First-principles data

When Ca2PbSe3 (space group Immm) is calculated with r2SCAN+rVV10, the number of 6s electrons per lead atom in filled states is 1.9, the mean energy of the filled lead 6s states measured from the valence band edge is -6.89 eV, the number of 6p electrons per lead atom in filled states is 1.6, the number of 4p electrons per selenium atom in filled states is 5.1 and the mean energy of the filled selenium 4p states measured from the valence band edge is -1.97 eV.
When Sr2Pd6BAs (space group R-3m) is calculated with DFT (r2SCAN), the ε_2 at 0.5 eV excluding the intraband (Drude) term is 86, the ε_2 at 0.75 eV excluding the intraband (Drude) term is 41, the ε_2 at 1 eV excluding the intraband (Drude) term is 25, the ε_2 at 1.25 eV excluding the intraband (Drude) term is 14, the ε_2 at 1.5 eV excluding the intraband (Drude) term is 9.5 and the ε_2 at 2 eV excluding the intraband (Drude) term is 17.
When La2Pd3AuSn2 (space group P3m1) is calculated with DFT (r2SCAN), the DOS at the Fermi level (SOC included) is 0.55 per eV per atom.
We ran DFT (r2SCAN) on TiNb4Rh5 (space group P4/mmm) and found that its V/N is 15 Å^3/atom.
We ran r2SCAN+rVV10 on Sr2Mg2As3 (space group C2/m) and found that its electron effective mass is 0.57 m_0.
When C16H9N3O2 (space group Cc) is calculated with r2SCAN+rVV10, the formation energy relative to the convex hull is 298 meV atom⁻¹, the cohesive energy is 5.50 eV atom⁻¹ and the ρ is 1.55 g/cm³.
We ran DFT (r2SCAN) on MnRh4 (space group I4/m) and found that its shortest Mn–Rh distance is 2.67 Å.
When YRhCu4 (space group Cmmm) is calculated with DFT (r2SCAN), the ε_2 at 0.5 eV excluding the intraband (Drude) term is 100, the ε_2 at 0.75 eV excluding the intraband (Drude) term is 42, the ε_2 at 1 eV excluding the intraband (Drude) term is 31, the ε_2 at 1.25 eV excluding the intraband (Drude) term is 35, the ε_2 at 1.5 eV excluding the intraband (Drude) term is 34 and the ε_2 at 2 eV excluding the intraband (Drude) term is 26.
We ran DFT (r2SCAN) on Ca3InH2 (space group Cmcm) and found that its total magnetic moment per atom is 0.2 Bohr magnetons per atom.
When Ti4ZnSbN2 (space group P-6m2) is calculated with DFT (r2SCAN), the ε_2 at 3 eV excluding the intraband (Drude) term is 10 and the ε_2 at 5 eV excluding the intraband (Drude) term is 12.
When Na2PdS8O26 (space group P21/c) is calculated with DFT (r2SCAN), the formation energy relative to the convex hull is 0.0 meV atom⁻¹, the cohesive energy is 4.12 eV atom⁻¹ and the ρ is 2.63 g/cm³.
When Np3O7F (space group Cmmm) is calculated with r2SCAN+U, the number of 2p electrons per fluorine atom in filled states is 5.5 and the mean energy of the filled fluorine 2p states measured from the valence band edge is -4.43 eV.
We ran r2SCAN shifted to the HSE06 gap on Ba3SrZn2W2O12 (space group R3m) and found that its optical absorption edge at 1 μm⁻¹ (direct transitions only) is 4.83 eV, its calculated blueshift of the absorption onset from the bandgap is 0.32 eV, its optical absorption edge at 10 μm⁻¹ (direct transitions only) is 4.94 eV, its α at 589 nm (direct transitions only) is 0.00 per μm and its maximum theoretical PV efficiency for a 0.5-micrometer-thick absorber (direct absorption only) is 0.0 %.
When BaTa3Se6 (space group P63/mcm) is calculated with r2SCAN+rVV10 (remark: metallic, and in good metals electrons carry most of the heat), the B/G ratio is 1.76, the longitudinal sound velocity is 3.74 km/s, the shear-wave speed c_s is 2.13 km/s, the average elastic wave velocity v_m is 2.36 km/s, the Debye temperature is 238 K and the κ_min is 0.51 W/m-K.
When MnRhAs2 (space group P-3m1) is calculated with DFT (r2SCAN), the net magnetization is 0.72 T and the spin polarization of the density of states at the Fermi level is 65 %.
When MgPd2P (space group Pnma) is calculated with DFT (r2SCAN), the formation enthalpy is -0.7 eV atom⁻¹.